AlClF2(a) → AlF2(a) + Cl(a) on NiAl(110)-Al/Ni by harmonic transition-state theory on r2SCAN+rVV10//rev-vdW-DF2 (remark: the same calculation in rev-vdW-DF2 missed its lab check on barriers; the saddle has no imaginary mode on a rigid slab) => log10 of the forward rate constant in s⁻¹ at 200 °C 7.2, log10 of the forward rate constant in s⁻¹ at 300 °C 8.2, log10 of the forward rate constant in s⁻¹ at 400 °C 8.9, log10 of the reverse rate coefficient in s⁻¹ per surface site at 300 °C, for unit coverages of the reacting species 11.1, log10 of the reactive sticking coefficient at 300 °C 0.0
β-Si3N4(0001) with 6.0 NH2 and 6.0 NH per nm², surface N atom (bonded to 2 Si, and to Al of the adsorbate; 1.4 Å below the adsorbate-free surface's top heavy atom) beside the adsorbed product of the step N-AlEt2* + NH3 → N-AlEt(NH2)* + C2H6 (earlier: AlEt3 monomer binds at N-H and loses Et as C2H6), coverage 0.67 per nm² by PBEsol ΔSCF on r2SCAN+rVV10 geometries (remark: its lab check passed, but had no case like this; the product may have lower forms) => EB(N 1s) (adsorbate-free surface E_vac = 0, calibrated to one experimental line) 400.09 eV, N 1s binding energy shift relative to the substrate peak -0.46 eV